First-principles data

According to r2SCAN, ScIn2Ga3N6 [P3m1] has a length of lattice vector a of 3.359 angstrom and a lattice constant c of 16.30 angstrom.
At the r²SCAN+D3(BJ) level, an atomically thin sheet of TiBr2 [C2/m] (3 layers thick) shows an EA of 4.23 eV.
According to HLE17, a neutral Te vacancy (site 2 of 3) in a sheet of Sb6STe8 (30-atom cell) (remark: doubtful) has an EA of 5.40 eV.
At the HSE06 level, an As_Se center (site 4 of 8) in ordered CuGa0.75Al0.25Se2 [P1] (1/16 substitution) (remark: doubtful: it includes the strain energy of another functional's geometry) shows an energy of substitution of 1.79 eV.
According to HSE06, the (010) surface of Sc6ZnSe5 [C2/m] (17.2 Å film) (remark: doubtful: it includes the strain energy of another functional's geometry) has an E_surf of 0.86 J/m².
According to HSE06, the CaNbB4(11-20) surface [P6/mmm] (d_slab = 4.6 Å) has a calculated Eg of 0.00 eV.
At the r2SCAN level, As substituting for Si (site 6 of 6) in PdSi3P2 [P1] (1 in 18) shows a length of lattice vector a of 4.866 angstrom, a lattice parameter b of 5.563 angstrom, a lattice constant c of 8.108 angstrom, a doped-site bond distance d_avg, averaged over the 4 nearest neighbours of 2.377 angstrom and a volume change per atom of 0.951 %.
At the r2SCAN level, a neutral F vacancy (site 3 of 3) in SrCuNiF6 [C2] (27-atom cell, from the pure elements) shows a defect formation energy of 4.36 eV.
At the LDA level, an In_Al center (site 1 of 3) in TiAl5 [C2/m] (1/30 substitution) shows a density of electronic states g(E) within roughly 0.4 eV on either side of the Fermi level of 0.644 states/eV per atom.
At the optB88-vdW level, an In_Al^× center (next to 4 P) in In5Al2P4Sb3 [Cm] (pure-element reservoirs, 42-atom supercell) (remark: doubtful: it includes the strain energy of another functional's geometry) shows a defect formation energy of 0.66 eV.
According to optPBE-vdW, an As_Sn center in GeSi3C3Sn [Pm] (1/4 substitution) (remark: doubtful: it includes the strain energy of another functional's geometry) has an energy of substitution of 0.66 eV.
At the PBEsol level, a S_O center in LiLa2FeO6 [R-3] (16.7% S doping) (remark: not the ground state) shows a total spin magnetic moment of the cell of 3 μ_B and a largest atomic spin magnetic moment of 2.216 μ_B.